{"formula": "GaP", "case": "Gaᵢ, charge 0, spin 1/2, about Cs symmetry, nucleus: P with 4 Ga at 2.33 to 2.36 Å, 5.16 Å from the atom with the most spin", "xc": "hybrid DFT (HSE06)", "remark": "this charge is never the stable one; the state is in doubt; the isotropic part lacks core polarization", "³¹P Fermi contact hyperfine constant [MHz]": 52.4, "³¹P dipolar HFC A_dip (A∥ = A_iso + 2A_dip) [MHz]": 4.07}
{"formula": "zinc-blende InP", "sg": "F-43m", "case": "vacancy of In next to a vacancy of P, charge +1, spin 1/2, about Cs symmetry, nucleus: P with 4 In at 2.56 Å, 4.09 Å from the atom with the most spin, mean of 2 alike", "xc": "DD-PBE0 on HSE06 geometries", "remark": "the isotropic part lacks core polarization", "³¹P Fermi contact hyperfine constant [MHz]": 21.9, "³¹P dipolar HFC A_dip (A∥ = A_iso + 2A_dip) [MHz]": 17.7}